Calculated properties

beta-ditantalum nitride was studied in r2SCAN, where its ρ equals 15.67 g cm⁻³, its ΔE vs. competing phases equals -108 meV atom⁻¹, its atomisation energy per atom equals 7.94 eV per atom and its density of states at the Fermi energy equals 0.29 per eV per atom. In experiments on Ta2N (P63/mmc), the cohesive energy is 7.98 eV per atom (atomization enthalpy at 298 K, thermochemical cycle). In experiments on Ta2N (hexagonal, P63/mmc), the density is 15600 kg/m³.
Heusler Co2NbAl [Fm-3m] was studied in r2SCAN, where its ρ equals 7.56 g cm⁻³, its ΔE vs. competing phases equals -123 meV atom⁻¹, its atomisation energy per atom equals 5.31 eV per atom and its density of states at the Fermi energy equals 0.20 per eV per atom.